DFT results

Within PBEsol on HSE06 geometries, Si on B's site next to a vacancy of B in BN (space group F-43m) (charge +1, spin 3/2, about Cs symmetry, nucleus: B with 4 N at 1.53 to 1.58 Å, 3.1 Å from the atom with the most spin, mean of 4 alike) is found to have an isotropic ¹¹B hyperfine coupling a of -4.82 MHz, an axial ¹¹B hyperfine coupling b (A∥ = a + 2b) of 0.93 MHz, a quadrupole coupling eQVzz/h of ¹¹B of 0.29 MHz and a net spin on the atom (in its Voronoi cell) of 0.001 electrons.